Calculated properties

At the RPBE//rev-vdW-DF2 level, the reaction Rh(acac)* + H* → Rh* + Hacac* on Si-terminated MnP-type RhSi(011) (axes b < a < c) (Hacac: acetylacetone (enol), acac: acetylacetonate) (remark: this method puts whole depositions too far uphill) shows an energy change of the surface reaction, each species adsorbed on its own of 1.14 eV.
According to RPBE//rev-vdW-DF2, the reaction SiHBr2* → SiBr2* + H* on Si-terminated TaSi2(10-12) (remark: not checked against measurements) has an energy change of the surface reaction, each species adsorbed on its own of -0.08 eV.
According to r2SCAN+rVV10//rev-vdW-DF2, AlH3I_ad → AlH2I_ad + H_ad on Al-terminated γ-TiAl (110) (remark: this method puts whole depositions too far uphill; a bond is so stretched that an adsorbate may be little more than its pieces; the slab's lower magnetic state isn't used) has an energy change of the surface reaction, each species adsorbed on its own of -0.32 eV.
At the RPBE//rev-vdW-DF2 level, the reaction Ir(CH3CH(CH2)CH3)(CO)3* + H* → Ir(CO)3* + CH3CH(CH3)CH3* on Al/Ir-terminated IrAl(110) (remark: this method puts whole depositions too far uphill) shows an energy change of the surface reaction, each species adsorbed on its own of -0.59 eV.